Within DFT-r2SCAN, alpha-WB [I41/amd] is found to have an electron phonon coupling lambda of 0.47, a three lowest branches share of lambda of 25 %, a superconducting temperature of 1.2 K, a superconducting temperature anisotropic of 1.4 K, a superconducting temperature by McMillan's formula of 1.5 K and a superconducting temperature by Allen and Dynes formula of 1.5 K. Experiment gives it a superconducting temperature of 4.3 K.

Al3 Ca2 Ir1 [P6₃/mmc] was studied in PBEsol+SOC, where its electron phonon coupling lambda equals 0.37, its three lowest branches share of lambda equals 11 %, its superconducting temperature equals 0.18 K, its superconducting temperature anisotropic equals 0.26 K, its superconducting temperature by McMillan's formula equals 0.21 K and its superconducting temperature by Allen and Dynes formula equals 0.21 K.

Within DFT-r2SCAN, Bi2 Ga1 Hf6 [P-62m] is found to have an electron phonon coupling lambda of 0.17, a three lowest branches share of lambda of 22 %, a superconducting temperature of 0.00 K, a superconducting temperature anisotropic of 0.00 K, a Sommerfeld coefficient with phonon enhancement of 7.7 mJ/(K² mol of formula units) and a states of both spins at Fermi level of 0.31 per eV per atom.

Within DFT-r2SCAN, Ho1 In5 Rh1 [P4/mmm] is found to have an electron phonon coupling lambda of 0.30, a three lowest branches share of lambda of 21 %, a superconducting temperature without 4f moments of 0.00 K, a superconducting temperature anisotropic without 4f moments of 0.00 K, a Sommerfeld coefficient with phonon enhancement of 6.6 mJ/(K² mol of formula units) and a states of both spins at Fermi level of 0.31 per eV per atom.

Within DFT-r2SCAN, Cu3Ag [P4/mmm] is found to have an electron phonon coupling lambda of 0.16, a three lowest branches share of lambda of 44 %, a superconducting temperature of 0.00 K, a superconducting temperature anisotropic of 0.00 K, a Sommerfeld coefficient with phonon enhancement of 3.0 mJ/(K² mol of formula units) and a states of both spins at Fermi level of 0.28 per eV per atom.

Ca1 In2 Pd1 [Cmcm] was studied in DFT-r2SCAN, where its electron phonon coupling lambda equals 0.33, its three lowest branches share of lambda equals 30 %, its superconducting temperature equals 0.00 K, its superconducting temperature anisotropic equals 0.00 K, its Sommerfeld coefficient with phonon enhancement equals 5.0 mJ/(K² mol of formula units) and its states of both spins at Fermi level equals 0.40 per eV per atom.

Within DFT-r2SCAN, FeB-type HfSi is found to have an electron phonon coupling lambda of 0.14, a three lowest branches share of lambda of 16 %, a superconducting temperature of 0.00 K, a superconducting temperature anisotropic of 0.00 K, a Sommerfeld coefficient with phonon enhancement of 0.98 mJ/(K² mol of formula units) and a states of both spins at Fermi level of 0.18 per eV per atom.

Within DFT-r2SCAN, Si1 Te2 Y3 [Immm] is found to have an electron phonon coupling lambda of 0.24, a three lowest branches share of lambda of 18 %, a superconducting temperature of 0.00 K, a superconducting temperature anisotropic of 0.00 K, a Sommerfeld coefficient with phonon enhancement of 5.9 mJ/(K² mol of formula units) and a states of both spins at Fermi level of 0.34 per eV per atom.